Within ωB97X-D3(BJ), the product complex of the gas-phase abstraction MoF5 + H → MoF4 + HF (triplet) is found to have a Mo-F bond length (bond that breaks during the reaction) of 2.35 Å, a Mayer bond order of the Mo–F bond broken in the reaction of 0.20, a distance between the H and F atoms that become bonded in the reaction of 0.94 Å and a Mayer bond order of the H–F bond formed in the reaction of 0.91.